Calculated properties

Compound & Space group & Functional & Remark & Highest Γ-point phonon frequency [cm⁻¹] \\
\hline
YScInN$_{3}$ & Imm2 & SevenNet-l3i5 (machine-learned potential) & without LO-TO splitting & 525 \\